When γ2′-AuCd is calculated with PBEsol, the electrical resistivity of a square nanowire 8 nm wide at 300 K is 16.9 micro-ohm cm.
We ran PBEsol on YAlSi [No. 63] and found that its electrical resistivity of a square nanowire 8 nm wide at 300 K is 26.7 micro-ohm cm.
We ran PBEsol on KZn4SnAs2 [R-3m] and found that its electrical resistivity of a square nanowire 8 nm wide at 300 K is 44.5 micro-ohm cm.
We ran PBEsol on CaLaMg2 [Fm-3m] and found that its electrical resistivity of a square nanowire 8 nm wide at 300 K is 61.2 micro-ohm cm.
We ran PBEsol on Sc2HfN [No. 194] and found that its electrical resistivity of a square nanowire 8 nm wide at 300 K is 117.0 micro-ohm cm.
When FeSi-type ZrSb is calculated with PBEsol, the electrical resistivity of a square nanowire 8 nm wide at 300 K is 41.3 micro-ohm cm.
We ran PBEsol on KCeNi2P2 [No. 164] and found that its electrical resistivity of a square nanowire 8 nm wide at 300 K is 28.6 micro-ohm cm.
When SrTaN2 [No. 194] is calculated with PBEsol, the electrical resistivity of a square nanowire 8 nm wide at 300 K is 47.2 micro-ohm cm.
We ran PBEsol on NaRh2As2 [I4/mmm] and found that its electrical resistivity of a square nanowire 8 nm wide at 300 K is 57.9 micro-ohm cm.
We ran PBEsol on Li2CuSn2 [I41/amd] and found that its electrical resistivity of a square nanowire 8 nm wide at 300 K is 28.2 micro-ohm cm.
When Th3Be2Si3H [No. 189] is calculated with PBEsol, the electrical resistivity of a square nanowire 8 nm wide at 300 K is 84.3 micro-ohm cm.
When ordered LiMg0.5Zn0.5Pt2 [No. 123] is calculated with PBEsol, the electrical resistivity of a square nanowire 8 nm wide at 300 K is 15.9 micro-ohm cm.
We ran PBEsol on InNbS2 [P63/mmc] and found that its electrical resistivity of a square nanowire 8 nm wide at 300 K is 77.5 micro-ohm cm.
We ran PBEsol on Li3IrPd2 [No. 187] and found that its electrical resistivity of a square nanowire 8 nm wide at 300 K is 8.2 micro-ohm cm.
We ran PBEsol on BaNiSn3 [I4mm] and found that its electrical resistivity of a square nanowire 8 nm wide at 300 K is 38.2 micro-ohm cm.
When δ-Ni2Al3 [P-3m1] is calculated with PBEsol, the electrical resistivity of a square nanowire 8 nm wide at 300 K is 17.6 micro-ohm cm and the phonon-limited mass resistivity at 300 K is 25.4 μΩ cm g/cm³.